{"formula": "triclinic MgCdHg₃ZnTe₆", "sg": "P1", "case": "ε_[010] = +3.6%, uniaxial", "xc": "r2SCAN", "strain energy E_s [meV per atom]": 5.534, "uniaxial stress (tension positive) [GPa]": 1.508}
{"formula": "rhombohedral MnHfO₃", "sg": "R3c", "case": "+0.75% (0001) biaxial strain", "xc": "PBE", "lattice parameter along the a axis [Å]": 5.424, "c-axis lattice parameter [Å]": 14.36, "crystal density [g/cc]": 7.663, "mean distance to the closest neighbouring atom [Å]": 2.070, "shortest Hf nearest-neighbour distance [Å]": 2.060, "largest Hf–ligand distance in the first coordination shell [Å]": 2.152}